{"formula": "amorphous SiO2 with 4.1 OH per nm²", "case": "reaction O-H* + O-MoOCl3* → (O)2MoOCl2* + HCl (later ligand exchange; following O-H* + MoOCl4 → O-MoOCl3* + HCl; the grafted Mo is bonded to one O and one OH of the surface), 1.45 nm² cell", "xc": "r2SCAN+rVV10", "remark": "one patch of a glass that a learned potential made", "Bader charge of reacting O (TS) [e]": -1.44, "Bader charge of reacting H (TS) [e]": 0.58, "Bader charge of reacting Mo (TS) [e]": 2.59, "Bader charge of reacting Cl (TS) [e]": -0.67}
{"formula": "amorphous HfO₂ film surface with an areal OH density of 6.7/nm²", "case": "reaction O-H* + Hf(MeCp)2Me(OMe) → O-Hf(MeCp)2(OMe)* + CH4 (Hf(MeCp)2Me(OMe) = methoxo(methyl)bis(methylcyclopentadienyl)hafnium) at a full inhibitor layer of trimethoxy(propyl)silane (bound by Si(nPr)(OMe)3 + H* → SiC5H13O2* + CH4O; 2.5 per nm²), less one molecule per cell,, 1.19 nm² cell", "xc": "r2SCAN+rVV10", "remark": "a spectator ligand has slipped on or left its metal; one patch of a glass that a learned potential made", "q_Bader of the reacting O atom at the transition state [e]": -1.30, "q_Bader of the reacting H atom at the transition state [e]": 0.55, "q_Bader of the reacting Hf atom at the transition state [e]": 2.43, "q_Bader of the reacting C atom at the transition state [e]": -0.47}
{"formula": "chlorinated α-Al2O3(0001), with 5.1 terminal Cl and 5.1 bridging OH per nm²", "case": "etch step *AlCl + *OH + HCl(g) → *AlCl-Cl + H2O(g) (HCl turning OH into H2O), 1.37 nm² cell", "xc": "r2SCAN+rVV10", "q_Bader(O, reacting atom) at the TS [e]": -1.43, "q_Bader(Cl, reacting atom) at the TS [e]": -0.68, "q_Bader(H, reacting atom) at the TS [e]": 0.56}